AuCu$_2$In$_4$ (C2/m), (100) face, 3.6 Å thick film by mBEEF -> work function 4.05 eV
Nb2Si (I4/mcm), (101) surface, 9.8 Å film by HSE12s -> work function 3.83 eV
PdAu$_3$In$_2$ (C2/m), (100) face, 17.8 Å thick film by GGA-PBEsol -> work function 4.46 eV
Mg3Sc3Pd2Au, (10-10) film, about 12 Å thick (on the ordered crystal's own axes), with Ca for the outermost Mg by GGA-PBEsol -> work function 3.28 eV
plutonium trichloride (PuCl$_3$) (P6$_3$/m), (0001) face, 4.2 Å thick film by LDA+U (remark: doubtful) -> work function 6.11 eV
Mo$_2$ReSSe$_5$ (Cm), 2D slab, layer number N = 1 by optB88-vdW (remark: doubtful) -> work function 4.25 eV
RuI3 (R-3), sheet, 1 layer by rVV10 -> work function 5.38 eV
Cu2GaAsSe4 (I-42m), (100) surface, 14.2 Å film by GGA-PBEsol -> work function 4.55 eV